1. orthorhombic GaPd2Ba (Pmmn, orthorhombic): r2SCAN+rVV10, from the Fermi surface average unscreened plasma frequency 4.18 eV
2. D023 Al3Hf (I4/mmm, tetragonal): r2SCAN, from the Fermi surface average unscreened plasma frequency 4.66 eV
3. MnP-type PtGe: r2SCAN, from the Fermi surface average unscreened plasma frequency 4.51 eV
4. CuAl2-type Mo2B: r2SCAN, from the Fermi surface average unscreened plasma frequency 5.77 eV